formula	symmetry	system	method	VBM depth below vacuum [eV]
cubic rubidium borohydride	F-43m, no. 216	(001) surface, 13.9 Å thin film	PBE+D3	6.55
Zn4MgO5	I-4, no. 82	(100) surface, 14.4 Å thin film	PBEsol	5.98